At the r2SCAN meta-GGA level, monoclinic Ni$_{2}$YB$_{2}$ (C2/c) shows a principal EFG component V$_{zz}$ at the Y site of 6.45 ×10²¹ V/m², an EFG asymmetry parameter η at the Y site of 0.00, a principal EFG component V$_{zz}$ at the Ni site of -2.42 ×10²¹ V/m², an EFG asymmetry parameter η at the Ni site of 0.94, an abs(C$_{Q}$) for Ni of 9.47 MHz and a highest NQR transition frequency for Ni of 5.38 MHz.
According to r2SCAN+U, MoP2O7 (Pa-3) has a principal EFG component V$_{zz}$ at the Mo site of 15.9 ×10²¹ V/m², an EFG asymmetry parameter η at the Mo site of 0.00, an abs(C$_{Q}$) for Mo of 8.48 MHz, a highest NQR transition frequency for Mo of 2.54 MHz, a principal EFG component V$_{zz}$ at the P site of 4.99 ×10²¹ V/m² and an EFG asymmetry parameter η at the P site of 0.00.
According to r2SCAN meta-GGA, Ca2GeN (Cmcm) has a principal EFG component V$_{zz}$ at the Ge site of -6.42 ×10²¹ V/m², an EFG asymmetry parameter η at the Ge site of 0.12, an abs(C$_{Q}$) for Ge of 30.4 MHz, a highest NQR transition frequency for Ge of 5.06 MHz, a principal EFG component V$_{zz}$ at the N site of 0.96 ×10²¹ V/m² and an EFG asymmetry parameter η at the N site of 0.54.
According to r2SCAN meta-GGA, tetragonal Pt$_{2}$RhMg$_{3}$ (P4/mmm) has a principal EFG component V$_{zz}$ at the Rh site of 1.84 ×10²¹ V/m² and an EFG asymmetry parameter η at the Rh site of 0.00.
According to r2SCAN meta-GGA, KNaLi2(SO4)2 (P212121) has a principal EFG component V$_{zz}$ at the K site of 1.21 ×10²¹ V/m², an EFG asymmetry parameter η at the K site of 0.89, an abs(C$_{Q}$) for K of 1.76 MHz, a highest NQR transition frequency for K of 0.992 MHz, a principal EFG component V$_{zz}$ at the Na site of 0.79 ×10²¹ V/m² and an EFG asymmetry parameter η at the Na site of 0.98.
According to r2SCAN+U, monoclinic EuCuSe$_{2}$O$_{6}$ (C2/c) has a principal EFG component V$_{zz}$ at the Cu site of 1.68 ×10²¹ V/m², an EFG asymmetry parameter η at the Cu site of 0.80, an abs(C$_{Q}$) for Cu of 8.92 MHz, a highest NQR transition frequency for Cu of 4.92 MHz, a principal EFG component V$_{zz}$ at the Se site of -34.5 ×10²¹ V/m² and an EFG asymmetry parameter η at the Se site of 0.06.
At the r2SCAN meta-GGA level, trigonal RhBaSbO$_{6}$ (P312) shows a principal EFG component V$_{zz}$ at the Ba site of -8.41 ×10²¹ V/m², an EFG asymmetry parameter η at the Ba site of 0.00, an abs(C$_{Q}$) for Ba of 48.0 MHz, a highest NQR transition frequency for Ba of 24.0 MHz, a principal EFG component V$_{zz}$ at the Rh site of -19.1 ×10²¹ V/m² and an EFG asymmetry parameter η at the Rh site of 0.00.
At the r2SCAN+rVV10 level, monoclinic NiCu$_{2}$Te$_{3}$ (P2$_{1}$/m) shows a principal EFG component V$_{zz}$ at the Ni site of 2.15 ×10²¹ V/m², an EFG asymmetry parameter η at the Ni site of 0.23, an abs(C$_{Q}$) for Ni of 8.44 MHz and a highest NQR transition frequency for Ni of 4.25 MHz.
According to r2SCAN+rVV10, monoclinic HgBiN (C2/m) has a principal EFG component V$_{zz}$ at the Bi site of 15.9 ×10²¹ V/m², an EFG asymmetry parameter η at the Bi site of 0.04, an abs(C$_{Q}$) for Bi of 162 MHz, a highest NQR transition frequency for Bi of 27.1 MHz, a principal EFG component V$_{zz}$ at the N site of -11.2 ×10²¹ V/m² and an EFG asymmetry parameter η at the N site of 0.04.
At the r2SCAN meta-GGA level, monoclinic HfAgGeO$_{5}$ (C2/c) shows a principal EFG component V$_{zz}$ at the Ge site of 5.06 ×10²¹ V/m², an EFG asymmetry parameter η at the Ge site of 0.28, an abs(C$_{Q}$) for Ge of 24.0 MHz and a highest NQR transition frequency for Ge of 3.97 MHz.
According to r2SCAN meta-GGA, trigonal Zn$_{2}$HgTl$_{3}$F$_{9}$ (P$\bar{3}$m1) has a principal EFG component V$_{zz}$ at the Zn site of 0.35 ×10²¹ V/m², an EFG asymmetry parameter η at the Zn site of 0.00, an abs(C$_{Q}$) for Zn of 1.03 MHz and a highest NQR transition frequency for Zn of 0.309 MHz.
According to r2SCAN+rVV10, monoclinic AgSr$_{6}$N (C2/m) has a principal EFG component V$_{zz}$ at the Ag site of 4.36 ×10²¹ V/m², an EFG asymmetry parameter η at the Ag site of 0.40, a principal EFG component V$_{zz}$ at the N site of -0.27 ×10²¹ V/m², an EFG asymmetry parameter η at the N site of 0.58, an abs(C$_{Q}$) for N of 0.133 MHz and a highest NQR transition frequency for N of 0.119 MHz.
According to r2SCAN+rVV10, trigonal Ag$_{3}$Br$_{2}$Cl (P3m1) has a principal EFG component V$_{zz}$ at the Cl site of -1.50 ×10²¹ V/m², an EFG asymmetry parameter η at the Cl site of 0.00, an abs(C$_{Q}$) for Cl of 2.97 MHz and a highest NQR transition frequency for Cl of 1.48 MHz.
At the r2SCAN+U level, FeNiMg14O16 (Pmmm) shows a principal EFG component V$_{zz}$ at the Ni site of -2.05 ×10²¹ V/m², an EFG asymmetry parameter η at the Ni site of 0.22, an abs(C$_{Q}$) for Ni of 8.04 MHz, a highest NQR transition frequency for Ni of 4.05 MHz, a principal EFG component V$_{zz}$ at the Fe site of 18.7 ×10²¹ V/m² and an EFG asymmetry parameter η at the Fe site of 0.04.
At the r2SCAN meta-GGA level, hexagonal GaZn$_{2}$Rh (P6$_{3}$/mmc) shows a principal EFG component V$_{zz}$ at the Rh site of -7.29 ×10²¹ V/m², an EFG asymmetry parameter η at the Rh site of 0.00, a principal EFG component V$_{zz}$ at the Zn site of -3.35 ×10²¹ V/m², an EFG asymmetry parameter η at the Zn site of 0.00, an abs(C$_{Q}$) for Zn of 9.88 MHz and a highest NQR transition frequency for Zn of 2.96 MHz.
According to r2SCAN meta-GGA, orthorhombic Au$_{2}$Pd$_{3}$Mg (Cmmm) has a principal EFG component V$_{zz}$ at the Mg site of 0.19 ×10²¹ V/m², an EFG asymmetry parameter η at the Mg site of 0.40, an abs(C$_{Q}$) for Mg of 0.917 MHz and a highest NQR transition frequency for Mg of 0.267 MHz.